Computed values

With DFT-PBEsol, we obtain for α-Sn (Fd-3m) (biaxial ε_∥ = +3%, (001) plane) a D(E) averaged from about 0.2 eV below to about 0.2 eV above E_F of 0.100 states/eV per atom, a ΔE vs. the undeformed cell of 10.59 meV atom⁻¹ and an average in-plane stress (tensile positive) of 1.601 GPa. With DFT-r2SCAN, we obtain for TaNbCN (P-6m2) a D(E) averaged from about 0.2 eV below to about 0.2 eV above E_F of 0.490 states/eV per atom. Calculations on Cu2 Ge2 Nd1 (I4/mmm) with DFT-r2SCAN yield a D(E) averaged from about 0.2 eV below to about 0.2 eV above E_F of 0.601 states/eV per atom, a spin polarisation of the electronic states near the Fermi level of 52.31 % and a maximum local spin moment of 2.813 μ_B. With DFT (LDA), we obtain for Hf2WTiSi4 (Pmm2) (on the lattice of Nb2WTiSi4) a D(E) averaged from about 0.2 eV below to about 0.2 eV above E_F of 0.705 states/eV per atom.